Computed values

VW2CN2 in #38 by DFT-LDA -> energy of formation -0.9 eV/atom